With optB88-vdW//PBE0-D3(BJ), we obtain for the gas-phase reaction HCHO → CO + H2 (remark: the same calculation in ωB97M-V missed its lab check on main-group barriers) an activation enthalpy at 298 K (one step) of 310.7 kJ/mol.

With ωB97X-D3(BJ), we obtain for gaseous MgH(NMe2)⁺ (doublet, cation of: (dimethylamido)hydridomagnesium) a Mg-H distance (center to ligand) of 1.659 Å, a Mg-N distance of 2.067 Å and a H-Mg-N angle of 180 degrees.

Calculations on the V–Cu pair (neutral atoms, isolated) (lowest electronic state found, relative to the separate atoms) with scalar-relativistic PBE0 (remark: not checked against measurements) yield an interaction energy (1.1 Å apart) of 44.70 eV, an interaction energy (1.2 Å apart) of 27.54 eV, an interaction energy (1.3 Å apart) of 17.04 eV, an interaction energy (1.4 Å apart) of 10.55 eV, an interaction energy (1.5 Å apart) of 6.461 eV and an interaction energy (1.6 Å apart) of 3.815 eV.

Calculations on lone yttrium atom on a free-standing one-layer GaS membrane with one missing S atom in the top face (at the transition state for passing through) with r²SCAN+rVV10 (remark: the highest hop lies on one face, not in the crossing) yield a deformation energy of the sheet of 2.87 eV.

Calculations on the aqueous half-reaction [VOF2(OH)(H2O)2] + H⁺ + e⁻ ⇌ [VOF2(H2O)3] with PBE0-D3(BJ)/SMD//B3LYP-D4 with no outer waters (remark: the same calculation in ωB97M-V/SMD missed its lab check; the method's mean absolute error on like measurements is 0.38 V) yield a standard reduction potential vs SHE of 0.98 V.

Calculations on Sn-doped brookite TiO2 (7 Sn on Ti sites per 8 f.u.) (one quasi-random cell, stress-free) with r²SCAN+rVV10 (remark: this method missed its lab check; these methods wrongly put other TiO2 phases below rutile; the brookite cell's phonons weren't tested) yield an energy relative to the rutile phase of 169.6 meV per formula unit.

Calculations on GaAs (F-43m) with B on 6.25% of the Ga sites (1.4×10²¹ cm⁻³) (periodic array of neutral dopants, at the undoped r2SCAN lattice, no spin-orbit coupling) with LAK on r²SCAN geometries (remark: the same calculation in HSE06 missed its lab check) yield a computed change in the band gap on doping (between the host-like band edges) of -0.181 eV.

With CCSD(T)//ωB97X-D3(BJ), we obtain for the gas-phase dissociative electron attachment e⁻ + SeO → Se + O⁻ (remark: not checked against measurements) a thermochemical threshold energy at 0 K of 2.90 eV.